When Mn3ZnF8 (P-42m) (+2.4% uniaxial strain along [001]) is calculated with PBEsol, the unit-cell parameter a is 5.129 angstrom, the unit-cell edge length c is 5.295 angstrom, the volumetric mass density is 4.556 g/cm3, the average nearest-neighbor distance ⟨d_NN⟩ is 2.056 angstrom, the d_min(Mn–first shell) is 2.124 angstrom and the longest Mn–neighbour distance in the first coordination sphere is 2.402 angstrom.
When Ge₂Si (Pmn2₁, #31) is calculated with LDA, the unit-cell parameter a is 3.922 angstrom, the length of lattice vector b is 11.78 angstrom, the unit-cell edge length c is 5.531 angstrom, the volumetric mass density is 4.508 g/cm3, the average nearest-neighbor distance ⟨d_NN⟩ is 2.389 angstrom and the d_min(Ge–first shell) is 2.379 angstrom.